tetragonal Cs2TeBr4I2 (I4/mmm, tetragonal) by PET-OMAD-S+D3(BJ) (machine-learned potential) => V/N 35.3 Å³ per atom